| Formula | Space group | System | Theory | Energy of cleavage [J m⁻²] |
|---|---|---|---|---|
| CaOBr | C2/m | 2D sheet, number of layers: 3 | MACE-MPA-0+D3(BJ) (machine-learned potential) | 0.17 |
| TaSn3S2Se6 | P2/m | 2D sheet, 1-layer slab | r2SCAN+D3(BJ) | 0.31 |
| Ga4Se3S | C2/m | 2D sheet, 1-layer slab | MACE-MPA-0+D3(BJ) (machine-learned potential) | 0.33 |
| LaHBr2 | P63/mmc | 2D sheet, number of layers: 3 | vdW-DF2 | 0.25 |